compound  symmetry  system  functional  remark  electron effective mass [m_e]  measured
Mg3MnO4  C2/m, No. 12  -  PBEsol  -  0.34  -
Ca2ZnCl6  C2/m  -  optB88-vdW  doubtful  0.64  -
Ta2NbVO10  Pm  +2% biaxial strain in the (100) plane, other dimensions held  PBE  doubtful  3.36  -
zinc-blende SiGe  F-43m  +1.5% biaxial strain in the (001) plane, other dimensions held  PBE  doubtful: the result may have an error that comes from the set-up or the analysis  0.29  -
MgCdAlGa3Se8  R3m, No. 160  -  PBEsol  -  0.08  -
PbMg3S4  R3m, No. 160  -  r2SCAN  -  0.82  -
Cd4MgSe5  I-4m2, No. 119  -  PBEsol+D3(BJ)  -  0.09  -
Ba2ZnH6  I4/mmm  -  PBEsol  -  0.43  -
K2TaNbO6  R3m  +3% biaxial strain in the (0001) plane  PW91  -  1.39  -
CdZn5SeTe5  P3m1  +2.4% biaxial strain in the (11-20) plane, other dimensions held  PBEsol  doubtful: the gap is so narrow that the bands may be inverted  0.07  -
SnSi4Ge5  I-4, No. 82  under uniaxial strain of +1.6% in the [001] direction  PBEsol  -  0.26  -
Pb2ZrTiO6  Cm, No. 8  -  mBJ  -  1.18  -
Cs2SiF6  Fm-3m, No. 225  keeping the Tl2SiF6 lattice  PBEsol  -  0.48  -
PbCd3Se4  Cm, No. 8  (100)-plane biaxial strain: +2.4%  LDA  doubtful: the k-points may have missed a band edge, or a crossing of bands  0.26  -
RbHg2BO3F2  R32, No. 155  -  PBE  -  0.50  -
MgCd2ZnS4  R3m  -  r2SCAN  -  0.20  -
Ga3AlO6  Cm, No. 8  (100)-plane biaxial strain: +1%  RPBE  -  0.26  -
Ba2SrTi3O9  Cmmm, No. 65  external pressure of 10 GPa  PBE  -  0.55  -
rock-salt TlBr  Fm-3m, No. 225  -  PBE+SOC  -  0.33  TlBr (CsCl structure, Pm-3m): electron mass 0.525 m_e (polaron mass, R point)
HfSiC2  P63mc  -  PBEsol  -  0.31  -
LaYAl2O6  P4/mmm, No. 123  -  PBEsol  -  0.49  -
Ga4AlP2As3  I-4m2  -  PBEsol  -  0.08  -
Al2PAs  P3m1, No. 156  strained +1.2% in shear between [0001] and [1-100]  r2SCAN  doubtful  0.36  -
Ge3Si3N8  R3  +2% biaxial strain in the (10-10) plane  PBEsol  -  0.33  -
In2AlN3  P3m1, No. 156  (0001)-plane biaxial strain: +2%  PBE  -  0.07  -
TiO2  P3221, No. 154  (0001)-plane biaxial strain: +0.8%  PBEsol  -  1.14  unstrained TiO2 (anatase, I41/amd): electron mass 1 m_e (approximate)
TiC2O6  C222, No. 21  -  r2SCAN  -  2.04  -
Ga4Al3As6Sb  I-4m2, No. 119  -  PBE+D3  -  0.05  -
MgZn4O5  R-3m, No. 166  strained +1.12% in shear between [0001] and [11-20]  PBE+D3(BJ)  -  0.20  -
Na4PbO4  P-1  -  PBE+D3(BJ)  -  0.38  -
Na2S  P63/mmc  at 4 GPa  LDA  -  0.23  -
2H-AgInO2  -  (0001)-plane biaxial strain: -3%  LDA  doubtful: the differences between the cells may be largely numerical noise or rounding  0.30  -